{"formula": "electron-induced dipolar dissociation of gaseous CF3Cl into F⁻ and CF2Cl⁺", "xc": "r2SCAN-D4//ωB97X-D3(BJ)", "remark": "not checked against measurements", "thermodynamic threshold (T = 0 K) [eV]": 10.37}
{"formula": "SrCu2As2", "sg": "I4/mmm", "case": "structure optimized with r2SCAN", "xc": "PBEsol + Boltzmann transport with a constant mean free path", "remark": "the same calculation in r2SCAN missed its lab check", "ordinary Hall coefficient R0 at 295 K in a weak field parallel to a (negative for electron-like carriers) [×10⁻¹⁰ m³/C]": 2.23, "low-field ordinary RH (295 K, H ∥ c) [×10⁻¹⁰ m³/C]": 1.49, "directionally averaged low-field Hall coefficient R0 at T = 295 K [×10⁻¹⁰ m³/C]": 1.98}
{"formula": "ZnInGaO4", "sg": "R3m", "case": "substitutional rhenium on the gallium site, dopant-favourable growth limit, (Δμ_Re, Δμ_Ga) = (0, -1.71) eV with respect to the elements", "xc": "r2SCAN with HSE06 band edges", "remark": "an unsure finite-size correction; not checked against measurements", "energy of formation for net charge +4 with the electron chemical potential at the VBM [eV]": -4.43, "energy of formation for net charge +3 with the electron chemical potential at the VBM [eV]": -3.79}
{"formula": "gaseous ReH4", "case": "name: rhenium tetrahydride", "xc": "B2GP-PLYP-D3(BJ)//ωB97X-D3(BJ)", "ΔE_elec (quartet − doublet) [eV]": 0.22}
{"formula": "gaseous SnH2(SiH3)", "case": "name: dihydrido(silyl)tin", "xc": "ωB97M-V without VV10//ωB97X-D3(BJ)", "remark": "not checked against measurements", "orientationally averaged static electronic polarizability [Å³]": 11.8}
{"formula": "clean β-Si3N4(0001) surface", "case": "surface N atom (bonded to H and 2 Si; 0.3 Å below the adsorbate-free surface's top heavy atom) beside reacted HCl (split into Cl (on Si) and H (on N)), surface coverage 0.67 nm⁻²", "xc": "r2SCAN ΔSCF on r2SCAN+rVV10 geometries", "remark": "its lab check passed, but had no case like this; the surface is metastable, as it has a lower form; other products may be lower", "nitrogen 1s ionisation energy referred to the adsorbate-free surface's vacuum level after calibration against a single measured line [eV]": 403.55, "N 1s BE shift from the substrate signal [eV]": 0.91, "initial-state contribution to the N 1s core-level shift relative to the substrate peak [eV]": 0.36, "N 1s core-level shift from the substrate line (final-state part only) [eV]": 0.55}
{"formula": "the reaction WO2I* → WOI* + O* on Si-terminated tetragonal WSi2(112)", "xc": "harmonic transition-state theory on RPBE//rev-vdW-DF2", "remark": "the surface itself rearranges; the saddle has no imaginary mode on a rigid slab", "common logarithm of the rate constant of the back reaction in s⁻¹ per site, at 300 °C and unit coverages": 2.7}
{"formula": "hcp Co", "sg": "P6_3/mmc", "case": "substitutional nickel", "xc": "PBEsol", "remark": "the same calculation in RPBE missed its lab check", "relaxation volume ΔV_rel [Å³]": 0.0, "strain derivative of the formation energy under tensile biaxial strain in the (001) plane [meV/%]": -5, "formation energy change per unit tensile strain under [100] uniaxial stress [meV/%]": -1}
{"formula": "Mo at the Cu Σ11 (113) symmetric tilt GB with [1-10] tilt axis (fcc)", "case": "one segregated atom for every 0.85 nm² of boundary", "xc": "r2SCAN", "remark": "only its sign was checked against measurements", "solute-induced change in the work of separation per solute atom in the Rice-Wang model, solute staying where cleavage leaves it (negative = embrittling) [eV]": 0.59, "W_sep(segregated) − W_sep(clean), as-cleaved solute position [J/m2]": 0.11}
{"formula": "methylated amorphous SiO2 with 2.8 Si-CH3/nm² and 1.4 OH/nm² (model of SiOCH)", "case": "inhibitor layer of acetic acid (bound by AcOH + OH* → C2H3O2* + H2O), surface cell area 1.45 nm²", "xc": "r2SCAN+rVV10", "remark": "this method missed its lab check on layers' densities and losses; another form might fill its gaps; one patch of a glass that a learned potential made; the slab may have a lower form", "coverage-dependent reaction energy per added molecule (0 to 0.7 molecules per nm²) [eV]": 0.01, "coverage-dependent reaction energy per added molecule (0.7 to 1.4 molecules per nm²) [eV]": 0.78}
{"formula": "surface V_Ru on RuSi(211) (CsCl prototype, Ru/Si termination)", "case": "unreconstructed", "xc": "r2SCAN + transition-state theory with r2SCAN vibrations", "remark": "this method missed its lab check on pure metals' adatoms; may include the magnetism of the slab's underside; uses lower magnetic states in which it wasn't relaxed; this ideal face wouldn't be stable in equilibrium", "log10 of the defect diffusivity along [01-1] in cm²/s at 300 °C": -20.5}
{"formula": "amorphous HfO2 with 6.7 OH per nm²", "case": "reaction [C4H10O3P]H* + HfI4 → [C4H10O3P]HfI3* + HI at a full inhibitor layer of butylphosphonic acid (bound by BuPO3H2 + OH* → PC4H10O3* + H2O; 3.3 per nm²), 1.19 nm² cell", "xc": "optB88-vdW//r2SCAN+rVV10", "remark": "not checked against measurements; one patch of a glass that a learned potential made", "energy change of reaction from isolated reactants to adsorbed products [eV]": -0.86, "reaction energy including product desorption, relative to the separated reactants [eV]": -0.34}